First-principles data

According to LAK ΔSCF on r²SCAN geometries, a hydroxyl's O at interstitial H (charge -1; with two electrons trapped on metals) in InGaZnO4 in a low-density amorphous state at 5.53 g/cm³ (remark: a learned potential made the glass; without the cell's charged background, about 0.2 eV higher per unit of positive charge; some sites may ionize in a larger cell; some sites aren't minima in HSE06; most sites include a lasting rearrangement of the glass; most sites are probably less stable than at charge +1) has an O 1s core-level shift (CLS) averaged over 32 sites and referenced to the mean O binding energy in the defect-free film of 1.15 eV, an O 1s chemical shift with respect to the average O 1s binding energy in the defect-free film, lowest of 32 sites of 0.11 eV, a maximum ΔEB(O 1s) over 32 sites, referenced to the mean for O in the defect-free film of 2.55 eV, a chemical shift of the O 1s binding energy with respect to its average in the defect-free film, averaged over the 5 O atoms bound to 1 Ga and 1 Zn of 1.47 eV, a mean O 1s core-level binding-energy shift over the 3 sites bonded to 2 In (relative to the O mean in the defect-free film) of 0.59 eV and a mean O 1s core-level binding-energy shift over the 3 sites bonded to 3 In (relative to the O mean in the defect-free film) of 0.76 eV.
At the r²SCAN ΔSCF level, an O interstitial adjacent to an O interstitial in HfO4Zr (Pc, No. 7) (polar orthorhombic phase, Hf and Zr in alternate (001) planes, charge 0, on the O site with 2 Zr at 2.04 to 2.16 Å and 1 Hf at 2.13 Å, atom: O with 1 O at 1.46 Å, 2 Zr at 2.10 to 2.14 Å and 1 Hf at 2.66 Å, part of the defect) (remark: such values missed their lab check) shows an O 1s XPS chemical shift vs. the mean of all oxygen sites in the defect-free crystal of 2.29 eV, an O 1s initial-state CLS vs. site-averaged O in the defect-free host of 2.24 eV and a core-hole screening component of the O 1s XPS chemical shift with respect to the mean over oxygen sites in the defect-free crystal of 0.05 eV.
According to PBEsol ΔSCF on r²SCAN geometries, B on Si's site next to interstitial H in α-quartz SiO2 (P3221) (charge 0, atom: O with 1 H at 0.97 Å and 1 Si at 1.63 Å, 1.0 Å from the defect) (remark: such values missed their lab check) has a ΔEB(O 1s) relative to the perfect crystal of 0.23 eV.
According to PBEsol ΔSCF on HSE06 geometries, an O atom (bonded to 2 Si at 1.63 to 1.65 Å with an angle of 147°; 1.6 Å from the defect's centre; 0.1 Å into the Si from the Si/SiO2 interface at the channel's upper face) at a Si dangling bond (backed by two Si and one O) (charge 0; spin moment 1 μB; 0.6 Å into the Si from the Si/SiO2 interface at the channel's upper face) in a stack of aluminum-doped HfO2/SiO2 on (001) silicon (remark: atoms' shifts narrowly missed their lab check; one small model of the interface; the mean of any spin-split line; includes this model's interface dipole) has an O 1s XPS chemical shift from the mean line inside the amorphous SiO2 on the top face of the channel in the defect-free stack of -1.15 eV.